First-principles data

PuIn [#123], (110)-oriented surface, d_slab = 8.8 Å; HSE06 (remark: doubtful: it includes the strain energy of another functional's geometry); γ_surf 0.64 J/m²
MnAgAl2 [P4/mmm], (110) surface, 9.8 Å film; r²SCAN; γ_surf 1.41 J/m²
CoSn4 [#142], (001)-oriented surface, d_slab = 11.5 Å; r²SCAN; γ_surf 0.58 J/m²
Zr2Ti2C3N [R-3m], (11-20) surface, 4.7 Å film; LDA (remark: doubtful: it includes the strain energy of another functional's geometry); γ_surf 3.67 J/m²
Au3In2Bi2 [#12], (110)-oriented surface, d_slab = 4.1 Å; PBEsol (remark: doubtful: the cells may differ in a second way, such as a distortion that only some of them made, so their differences needn't come from the stated change); γ_surf 0.67 J/m²
V2MoPd [#123], (110)-oriented surface, d_slab = 6.5 Å; r2SCAN+SOC; γ_surf 2.33 J/m²
InSbTe4 [#12], (010)-oriented surface, d_slab = 6.5 Å; PBEsol; γ_surf 0.32 J/m²
GaAl4N2P3 [I-4m2], (100) surface, 3.6 Å film; r²SCAN; γ_surf 0.76 J/m²
Na4InBr5 [I4/m], (100) surface, 14.4 Å film; PET-MAD-S 1.6+D3(BJ) (machine-learned potential); γ_surf 0.27 J/m²
Ba2As [#139], (100)-oriented surface, d_slab = 7.4 Å; PET-OMAD-S (machine-learned potential); γ_surf 0.30 J/m²
LaRuFeP2 [#119], (100)-oriented surface, d_slab = 3.9 Å; r²SCAN; γ_surf 1.46 J/m²
Ca2CdAsSb [Cmc21], (100) surface, 8.8 Å film; BLYP (remark: doubtful: it includes the strain energy of another functional's geometry); γ_surf 0.55 J/m²
IrPdSi2 [Pmc21], (010) surface, 18.2 Å film; PET-MAD-S 1.6 (machine-learned potential); γ_surf 2.13 J/m²
HgSe [#59], (001)-oriented surface, d_slab = 6.4 Å; PBEsol+D3 (remark: doubtful: it includes the strain energy of another functional's geometry); γ_surf 0.52 J/m²
MgTiCuIn [#99], (110)-oriented surface, d_slab = 6.4 Å; HSE06 (remark: doubtful: it includes the strain energy of another functional's geometry); γ_surf 1.16 J/m²
HfRhCuZn [#216], (110)-oriented surface, d_slab = 8.7 Å; HSE06 (remark: doubtful: it includes the strain energy of another functional's geometry); γ_surf 1.52 J/m²
MgAgCu [#129], (001)-oriented surface, d_slab = 10.0 Å; LDA (remark: doubtful: it includes the strain energy of another functional's geometry); γ_surf 1.31 J/m²
In5NP2Sb2 [#160], (11-20)-oriented surface, d_slab = 8.4 Å; PBEsol; γ_surf 0.30 J/m²
CrIr4 [I4/m], (001) surface, 7.5 Å film; r²SCAN; γ_surf 2.80 J/m²
WRh5 [#38], (010)-oriented surface, d_slab = 8.2 Å; PET-MAD-S 1.6 (machine-learned potential); γ_surf 2.87 J/m²
Rh2CoAl [#156], (11-20)-oriented surface, d_slab = 4.0 Å; HSE06 (remark: doubtful: it includes the strain energy of another functional's geometry); γ_surf 1.93 J/m²
SnHg3Se4 [#31], (010)-oriented surface, d_slab = 15.0 Å; SCAN+rVV10 (remark: doubtful: it includes the strain energy of another functional's geometry); γ_surf 0.16 J/m²
Fe7Co2 [#164], (10-10)-oriented surface, d_slab = 13.7 Å; PBEsol; γ_surf 3.01 J/m²
In5N2As2Sb [#8], (010)-oriented surface, d_slab = 4.0 Å; r²SCAN; γ_surf 0.39 J/m²
AuAgSn2 [#11], (010)-oriented surface, d_slab = 6.5 Å; WC (remark: doubtful: it includes the strain energy of another functional's geometry); γ_surf 0.68 J/m²
Ti3VCo4 [P4/mmm], (110) surface, 4.1 Å film; SevenNet-0 (machine-learned potential); γ_surf 1.53 J/m²
KTlO2 [R-3m], (11-20) surface, 8.6 Å film; mBEEF (remark: doubtful: it includes the strain energy of another functional's geometry); γ_surf 0.48 J/m²
ZrInSeS [#160], (11-20)-oriented surface, d_slab = 7.2 Å; optB86b-vdW (remark: doubtful: it includes the strain energy of another functional's geometry); γ_surf 0.75 J/m²
Ba3Sr4 [#139], (101)-oriented surface, d_slab = 14.2 Å; r²SCAN; γ_surf 0.37 J/m²
CuIn2AsS2 [#119], (100)-oriented surface, d_slab = 6.1 Å; r²SCAN; γ_surf 0.60 J/m²
ScHfRhZn [#99], (110)-oriented surface, d_slab = 9.1 Å; PBEsol; γ_surf 1.61 J/m²
CaSc2Pt3 [#123], (110)-oriented surface, d_slab = 9.2 Å; r²SCAN; γ_surf 1.11 J/m²